## (110)-oriented silicon with hydrogen surface termination outside the reaction site, band of the bend of SiH bonded to three Si (mixed with the twist of SiH2 bonded to C and Si; 5 modes per cell) at the reacting site before the step SiH2CH3* → SiH* + CH4(g) (at two bonded surface atoms (Si-SiH2CH3 and Si-H)), in-plane cell area of 1.3 nm²
r2SCAN+rVV10 results
intensity-weighted mean harmonic frequency: 624 cm-1
harmonic freq. (deuterated, H → D): 466 cm-1

## bare α-quartz SiO2(0001), closed by siloxane bridges, gain peak (mostly the antisymmetric deformation of CH3 bonded to C) in the infrared difference spectrum (after less before, reacting groups only, field normal to the surface, 20 cm-1 line width) of the step Hf(NEtMe)4 → Hf(NEtMe)3* + NEtMe*, in-plane cell area of 1.4 nm²
r2SCAN+rVV10 results
remark: such values missed their lab check in r2SCAN+rVV10; the product may have lower forms
harmonic wavenumber: 1479 cm-1